Formula & Theory & Remark & Nearest-neighbour distance from adsorbate Co to surface Co [angstrom] & Smallest bond length between Co of the adsorbate and Al of the surface [angstrom] & Smallest bond length between Cl of the adsorbate and Co of the surface [angstrom] & Co-C bond length of the adsorbed species [angstrom] & d_max(C-H) within the adsorbate [angstrom] & Intra-adsorbate C–C bond length [angstrom] \\
\hline
Co(C₂H₅)Cl on Al/Co-terminated CoAl(110) & rev-vdW-DF2 & the program warned about an electronic state & 2.18 & 2.64 & 2.31 & 1.93 & 1.11 & 1.52 \\